crystal & case & theory & remark & mean F-C ICOHP for added F bonded to 1 C [eV] & mean F-C bond order (ICOBI) for added F bonded to 1 C \\
\hline
diamond (100) surface, initially bare with (2×1) symmetric dimers, with 2.0 × 10¹⁴ F atoms/cm² adsorbed & surface unit cell of 1.01 nm² & r2SCAN+rVV10 & from a provisional projection; r2SCAN+rVV10's magnetism here may be an artefact & -12.41 & 0.89 \\